Computed values

Formula; Symmetry; System; Functional; Remark; Result
HfN; Fm-3m, no. 225; free-standing (111) slab, 1.69 nm thick,, thickness 13 atomic layers, two Hf-terminated surfaces, T = 300 K, I ∥ [10-1], resolved by atomic-sphere weights; r²SCAN; "magnetic here, unlike the bulk, perhaps spuriously; functionals differ widely on its moments"; share of the ballistic conductance (layer 7 from the top, Hf) 12.6 %
pseudomorphic Si0.5Ge0.5 layer on the Si(001) substrate; -; "Ge atom (bonded to 1 Si at 2.41 Å and 2 Ge at 2.46 to 2.52 Å; 2.1 Å from the defect's centre; 6.2 Å into the Si0.5Ge0.5 from the interface) at a Si vacancy (charge -1; spin moment 1 μB; 4.9 Å into the Si0.5Ge0.5 from the interface) in a stack"; r²SCAN ΔSCF on HSE06 geometries; "atoms' shifts narrowly missed their lab check; one small model of the interface; the mean of any spin-split line"; core-level Ge 2p binding-energy shift (relative to the mean line inside the Si0.5Ge0.5 without the defect) -0.75 eV
Ru_2 on OH-covered monoclinic HfO2(-111) (terminal OH: 2.3 nm⁻², bridging OH: 2.3 nm⁻²); -; lowest-energy isomer identified, without surface reaction; PBEsol; "the same calculation in r2SCAN+rVV10 missed its lab check; rests on an intact structure that is metastable against reacting with the surface"; "energy per atom relative to the bulk metal 3.89 eV; binding energy per atom against free atoms (positive if bound) 3.88 eV"
amorphous In-Ga-Zn oxide (In:Ga:Zn = 5:1:3); -; "Zn atom (bonded to 4 O; 2.62 Å from the defect) at interstitial H (charge -1; as H on metal; nearest metals Zn at 1.7 Å, In at 1.9 Å, Zn at 2.6 Å, In at 3.2 Å and In at 3.3 Å)"; r²SCAN; "such values missed their lab check; a learned potential made the glass; usually not the lowest form at this charge; includes a lasting rearrangement of the glass"; "quadrupole coupling C_Q of ⁶⁷Zn -14.0 MHz; field-gradient asymmetry η 0.84"
pristine Co(0001); -; ordered monolayer of the carboxylic acid C11H5F17O2 (R-COOH → RCOO* + ½ H2, R = 1H,1H,2H,2H-perfluorodecyl); optB88-vdW on rev-vdW-DF2 geometries; "not checked against measurements; a small difference, which magnifies errors"; "reaction energy per added molecule (on going from 2.72 to 3.17 per nm², negative if favourable) -3.1 eV; reaction energy per added molecule (on going from 3.17 to 3.81 per nm², negative if favourable) -2.5 eV"
reaction cyclo[C(CH3)(CHC(CH3)(O))OSi]* → SiOC(CH3)(CHC(CH3)(O))* on Rh(100); -; -; optB88-vdW//rev-vdW-DF2; "the same calculation in rev-vdW-DF2 missed its lab check; further bonds break past the saddle"; activation barrier from the adsorbed reactant 1.29 eV
single Bi adatom on 1L-MoSe2; -; no reaction with the surface; HSE06+D3(BJ)//r²SCAN+rVV10; the same calculation in r2SCAN+rVV10 missed its lab check; binding energy against the free atom (positive if bound) 0.59 eV
W2C; P-31m, no. 162; Li-on-W substitution, element-rich limits at μi = μi(pure element) or where a vacancy formation energy reaches zero, other compounds neglected; PBEsol on r²SCAN geometries; not checked against measurements; "solution energy (W-rich, Li from bulk Li) 0.08 eV; solution energy (C-rich, Li from bulk Li) -0.03 eV"
ZrC; Fm-3m, no. 225; vacancy-assisted Fe migration, occupying the Zr lattice site, associated with a missing Zr atom; optB86b-vdW on r²SCAN geometries; not checked against measurements; solute-vacancy binding energy (positive if they attract) 1.84 eV
amorphous In-Ga oxide (In:Ga = 1:5); -; "O atom (neighbours Ga at 1.81 Å (which has 4 O), Ga at 2.03 Å (6 O), Ga at 2.05 Å (5 O), Ga at 2.19 Å (5 O); 2.34 Å from the defect) at an O vacancy (charge +2; the missing O was bonded to 3 Ga; nearest metals Ga at 2.1 Å, Ga at 2.5 Å, Ga at 2.8 Å, Ga at 3.1 Å and Ga at 3.2 Å)"; r²SCAN; "such values missed their lab check; a learned potential made the glass; the sign means little, as η is near 1"; "quadrupole coupling C_Q of ¹⁷O -2.36 MHz; field-gradient asymmetry η 0.98"
glassy Zr2Al2O7; -; reaction Zr-O + H2 → Zr-H + H-O of one molecule with one Zr-O bond, one typical site: 2.16 Å bond, attacked Zr with 6 O neighbors, leaving O with 1 Al and 2 Zr neighbors, angles to the bond 117° and 125°; r²SCAN on r²SCAN+rVV10 geometries; "the same calculation in r2SCAN+rVV10 missed its lab check on reaction energies; a learned potential made the glass; other bonds change too; the search is unsure in glasses with a metal; the attacked bond doesn't fully break"; reaction energy (from the free gas and the empty glass, negative if favourable) 1.72 eV
zinc blende InP; F-43m, no. 216; Mo-on-In substitution, spin-polarized, total moment 2 μB at charge state +1 and 1 μB at charge state 0; r²SCAN + one-dimensional multiphonon theory with HSE06 coupling; "other routes probably dominate; such values missed their lab check badly, and real capture can be far faster"; direct multiphonon capture cross-section at 300 K (electron capture at charge +1) 7.3e-20 cm²
O vacancy with added Cl near the amorphous ZrO2/amorphous Al2O3 interface; -; 0.1 Å into the a-Al2O3 from interface 1; HSE06; "one site in one model; includes a wider rearrangement of the stack; a lower structure may be missing; not checked against measurements"; "binding energy (positive if bound) relative to a free Cl atom (Fermi level at the VBM of amorphous ZrO2) -0.52 eV; binding energy (positive if bound) relative to a free Cl atom (Fermi level at mid-gap of amorphous ZrO2) 2.01 eV"
ordered Hf0.5Zr0.5O2; Pc, no. 7; complex of a Sc-on-Hf substitution and a Sr-on-Hf substitution, polar orthorhombic phase, Hf and Zr in alternate (001) planes, charge 0, spin 1/2, about C1 symmetry, nucleus: Sr with 8 O at 2.32 to 3.12 Å, part of the defect, 2.32 Å from the atom with the most spin; HSE06; a lower, rearranged state exists; "quadrupole coupling eQVzz/h of ⁸⁷Sr 52.9 MHz; field-gradient asymmetry η 0.72; net spin on the atom (in its Voronoi cell) 0.022 electrons; net s spin on the atom (in its PAW sphere) 0.007 electrons; net p spin on the atom (in its PAW sphere) 0.014 electrons; net d spin on the atom (in its PAW sphere) 0.013 electrons"
polar orthorhombic (Pca21) ZrO2 with Ca on 6.25% of the cation sites and Nb on 12.5% of the cation sites; -; stress-free boundary conditions, one quasirandom Zr26Nb4Ca2O64 simulation cell, whole-cell polarization switching that swaps polar and spacer layers; LDA; not checked against measurements; "switching barrier 36.5 meV per formula unit; energy of the reversed state relative to the start, with the dopants left in place 5.2 meV per formula unit; spontaneous polarization (half the charge switched along c) 55.2 μC/cm²"
amorphous mixed oxide of indium, gallium and zinc in the atomic proportions 2:3:1; -; "O atom (neighbours Ga at 1.84 Å (which has 4 O), Ga at 1.85 Å (4 O), In at 2.25 Å (6 O); 2.57 Å from the defect) at interstitial H (charge -1; as H on metal; nearest metals Ga at 1.5 Å, Ga at 2.4 Å, Ga at 2.8 Å, Ga at 3.1 Å and Ga at 3.3 Å)"; LAK on r²SCAN geometries; "such values missed their lab check; a learned potential made the glass; usually not the lowest form at this charge; includes a lasting rearrangement of the glass"; "quadrupole coupling C_Q of ¹⁷O 4.36 MHz; field-gradient asymmetry η 0.56"
amorphous mixed oxide of indium, gallium and zinc in the atomic proportions 1:2:1; -; O atom (bonded to 1 In and 2 Ga at 1.81 to 2.35 Å), quenched structure 5, no defects; LAK on r²SCAN geometries; "such values missed their lab check; a learned potential made the glass; the sign means little, as η is near 1"; quadrupole coupling C_Q of ¹⁷O -4.68 MHz
In-Zn-O in the amorphous phase (In:Zn at. ratio 5:1); -; "O atom (bonded to 4 In; 3.84 Å from the defect) at an O vacancy (charge +2; the missing O was bonded to 4 In; nearest metals In at 2.3 Å, In at 2.7 Å, In at 2.7 Å, In at 2.9 Å and In at 3.5 Å)"; r²SCAN; "not checked against measurements; a learned potential made the glass; includes a lasting rearrangement of the glass; without the cell's charged background, about 0.2 eV higher per unit of positive charge; with the core hole its sign may differ"; "initial-state O 1s binding-energy shift (relative to its element's mean in the defect-free film) 0.32 eV; initial-state O 1s binding-energy shift (relative to the same atom without the defect) 0.34 eV"
reaction N2* → 2 N* on Si-terminated NbSi2(10-12) precovered with 5.9 N per nm²; -; cell cross-section 1.53 nm^2; harmonic transition-state theory on rev-vdW-DF2; "this method missed its lab check on clean surfaces' barriers; the surface itself rearranges; counts from the reactant's rearranged layer"; log10 of the reaction probability per collision from the gas (300 °C, if the layer doesn't block it) -8.8
4H-SiC; P6_3mc, no. 186; complex of a Si-on-C antisite and interstitial C, 4H polytype, charge +1, spin 1/2, on the quasi-cubic site of C, about Cs symmetry, nucleus: Si with 1 C at 1.90 Å and 4 Si at 2.18 to 2.33 Å, part of the defect, 1.9 Å from the atom with the most spin; DD-PBE0 on HSE06 geometries; this charge is never the stable one; net spin on the atom (in its Voronoi cell) 0.033 electrons
sublimation Zn2(C9H20N3)2(hmds)2(s) → Zn2(C9H20N3)2(hmds)2(g) (C9H20N3 has SMILES CCN(CC)C(=[N-])N(CC)CC); -; molecular solid, P-1, 2 f.u. per primitive cell; r²SCAN-D4//rev-vdW-DF2; the same calculation in rev-vdW-DF2 missed its lab check on differences between like compounds; "static sublimation energy (no vibrations) 153.1 kJ/mol; sublimation enthalpy at 298 K (estimated as the static energy minus 2RT) 148.2 kJ/mol; D4 dispersion part of the static sublimation energy 120.0 kJ/mol"
gaseous CoCp(N2); -; name: (cyclopentadienyl)(dinitrogen)cobalt; G0W0@ωB97X-D3(BJ)//ωB97X-D3(BJ); not checked against measurements; "binding energy of occupied level 13 (counted from the highest, with levels of like energy grouped) 13.4 eV; binding energy of occupied level 14 (counted from the highest, with levels of like energy grouped) 13.6 eV; binding energy of occupied level 15 (counted from the highest, with levels of like energy grouped) 16.0 eV; binding energy of occupied level 16 (counted from the highest, with levels of like energy grouped) 16.6 eV; binding energy of occupied level 17 (counted from the highest, with levels of like energy grouped) 17.2 eV; binding energy of occupied level 18 (counted from the highest, with levels of like energy grouped) 17.7 eV"
cubic GaAs; -; Pt-on-Ga substitution, charge -2, spin 1/2, about Cs symmetry, nucleus: Ga with 4 As at 2.44 to 2.48 Å, 4.02 Å from the atom with the most spin, mean of 2 alike; DD-PBE0 on HSE06 geometries; -; net spin on the atom (in its Voronoi cell) 0.020 electrons
P diffusion along the fcc Cu Σ3[1-10](111) STGB; -; -; r²SCAN; this method missed its lab check; "activation energy including any defect formation (along [1-10]) 1.48 eV; activation energy including any defect formation (along [11-2]) 1.48 eV; activation energy in the easiest direction minus the bulk's -0.02 eV; activation energy in the easiest direction minus the bulk's, plus the segregation energy -0.05 eV"